Computed values

In3NpBr7 (Cm)
functional: r2SCAN+rVV10
average electron effective mass: 9.10 m_0

monoclinic Ca2TiO(PO4)2 (Cc, #9)
functional: r²SCAN
average electron effective mass: 4.40 m_0

KMoTeO6 (P-31c)
functional: r²SCAN
average electron effective mass: 1.70 m_0

monoclinic Re3Se4Br (P21/c, #14)
functional: r²SCAN
average electron effective mass: 3.00 m_0